DFT results

Q: What does ωB97M-V//r²SCAN+rVV10 give for the reaction O-SiH(NMe2)2* + O3 → O-SiH(NMe2)(NMeCH2-OOOH)* (oxidant's insertion; following O-H* + SiH(NMe2)3 → O-SiH(NMe2)2* + HNMe2; the grafted Si is bonded to one O of the surface) on low-cristobalite SiO₂(101) with 4.9 single silanol groups per square nanometre (1.63 nm² cell) (remark: not checked against measurements; a higher saddle may lie on the way; one determinant describes ozone poorly; the saddle covers only a later part of the step; the saddle covers only part of the step; the saddle may be that of another motion)?
A: The reverse barrier is 0.95 eV.